{"formula": "wurtzite AlN", "sg": "P63mc", "case": "O on N's site next to a vacancy of Al, charge 0, spin 1, about Cs symmetry, nucleus: Al with 4 N at 1.83 to 1.92 Å, 4.54 Å from the atom with the most spin", "xc": "PBEsol on HSE06 geometries", "quadrupole coupling constant CQ(²⁷Al) [MHz]": -5.46, "net unpaired spin inside the atomic Voronoi polyhedron [electrons]": 0.005}
{"formula": "α-Al2O3", "sg": "R-3c, no. 167", "case": "vacancy on the Al sublattice next to C at the Al position, charge -1, spin 1/2, about C1 symmetry, nucleus: Al with 6 O at 1.84 to 1.98 Å, 1.87 Å from the atom with the most spin", "xc": "DD-PBE0 on HSE06 geometries", "quadrupole coupling constant CQ(²⁷Al) [MHz]": -2.10, "net unpaired spin inside the atomic Voronoi polyhedron [electrons]": -0.005}